Computed values

With r²SCAN ΔSCF on r²SCAN+rVV10 geometries, we obtain for a surface In atom (bonded to 5 O, and to N of the adsorbate; 0.7 Å below the adsorbate-free surface's top heavy atom; one of 2 alike) beside the adsorbed product of the step SiMe3(NMe2) → SiMe3* + NMe2* on clean (111) facet of bixbyite-structured In₂O₃ (surface coverage 0.56 nm⁻²) (remark: its lab check passed, but had no case like this; the product may have lower forms) a core-level In 3d5/2 binding-energy shift (relative to the substrate's own line) of -0.29 eV, an initial-state part of the In 3d5/2 shift (relative to the substrate's own line) of -0.33 eV and a final-state (screening) part of the In 3d5/2 shift (relative to the substrate's own line) of 0.04 eV.
Calculations on a surface In atom (bonded to 4 O, and to 2 F of the adsorbate; 1.2 Å below the adsorbate-free surface's top heavy atom) beside reacted ClF3 (split into ClF2O (with O from the slab, on In) and F (on In)) on amorphous InGaZnO₄ surface at a coverage of 6.9 OH per nm² (surface coverage 0.86 nm⁻²) with HSE06 ΔSCF on r²SCAN+rVV10 geometries (remark: its lab check passed, but had no case like this; one small patch, and a learned potential made the glass; the surface is metastable, as it has a lower form; other products may be lower) yield a core-level In 3d5/2 binding-energy shift (relative to the substrate's own line) of 0.33 eV.
With PBEsol ΔSCF on r²SCAN+rVV10 geometries, we obtain for a surface In atom (bonded to 4 P; 1.6 Å below the surface's top heavy atom; one of 8 alike) of InP(100)-(2×2), ending in P dimers with one H each (remark: its lab check passed, but had no case like this) a core-level In 3d5/2 binding-energy shift (relative to the substrate's own line) of 0.06 eV.
Calculations on an In atom (in Cl3HHfInO2; bonded to 2 O, and to 2 O of the surface) of the adsorbed product of the step In-O-H* + HfCl4 → In-O-HfCl3* + HCl (earlier: InMe3 binds at O-H and loses Me as CH4, then H2O replaces the grafted group's Me with OH, releasing CH4 (twice)) on α-cristobalite SiO2(101) with 4.9 single silanols per nm² (coverage 0.61 per nm²) with r²SCAN ΔSCF on r²SCAN+rVV10 geometries (remark: not checked against measurements; the product may have lower forms) yield a core-level In 3d5/2 binding-energy shift (relative to In bonded to 3 C in gaseous InMe3) of 0.96 eV, an initial-state part of the In 3d5/2 shift (relative to In bonded to 3 C in gaseous InMe3) of 1.38 eV and a final-state (screening) part of the In 3d5/2 shift (relative to In bonded to 3 C in gaseous InMe3) of -0.42 eV.